Simulation summary

monoclinic AlInBi₄Se₈ [P2/m, no. 10] (+1% uniaxial strain parallel to [100]) was studied in r2SCAN meta-GGA, where its mean density of states in a window of roughly ±0.4 eV centred on E_F equals 0.355 states/eV per atom, its strain energy equals 0.313 meV/atom and its uniaxial stress (+ tensile, − compressive) equals 0.352 GPa. orthorhombic Fe₃Ir₃Co₈ [Cmmm, no. 65] (+1.5% uniaxial strain parallel to [010]) was studied in DFT (PBEsol), where its atomic volume equals 11.5 Å³/atom. orthorhombic Ge₂N₂O [Cmc2₁, no. 36] (-2% uniaxial strain parallel to [010]) was studied in mBJ, where its directionally averaged hole effective mass (harmonic mean) equals 1.814 mₑ. y-Y₂Si₂O₇ (biaxially strained by -1% in the (001) plane) was studied in WC, where its calculated direct gap E_g,dir equals 5.442 eV. tetragonal Cd₃Zn₂Te₅ [I-4m2, no. 119] was studied in PET-OMAD-S (machine-learned potential), where its formation energy per atom equals -0.38 eV per atom. Within r2SCAN meta-GGA, orthorhombic Ba₃Cu [Cmmm, no. 65] is found to have a mass density of 3.638 g/cm³, an avg. NN distance r_NN of 3.211 Å, a unit-cell parameter a of 6.702 Å, a unit cell dimension b of 14.02 Å, a lattice parameter c of 4.620 Å and an avg. NN distance at the Cu site (6 neighbors) of 3.227 Å. hexagonal SnO [P6₃mc, no. 186] was studied in HSE06 hybrid DFT, where its calculated band gap E_g equals 1.74 eV. As measured, SnO (P4/nmm) has a band gap of 0.7 eV (indirect, optical absorption). monoclinic TaTi₃P₄ [C2, no. 5] (external pressure of 8 GPa) was studied in PET-OMat-S (machine-learned potential), where its atomic volume equals 14.8 Å³/atom. Within PET-OMat-S (machine-learned potential), rhombohedral TaVCo₃Cu [R3m, no. 160] (remark: without LO-TO splitting) is found to have a highest phonon wavenumber at q = 0 (without LO–TO splitting) of 407 1/cm. Within r2SCAN meta-GGA, trigonal V₃Mo₂Cr₄ [P-3m1, no. 164] (external pressure of 15 GPa) is found to have a change in cell volume of -5.186 %. Within DFT (PBEsol), Zr2HfRh3 [Immm] is found to have a mean density of states in a window of roughly ±0.2 eV centred on E_F of 0.475 states/eV per atom. Within PET-OMat-S (machine-learned potential), Zr5Cu2Zn [I4/mmm] is found to have an atomic volume of 19.0 Å³/atom.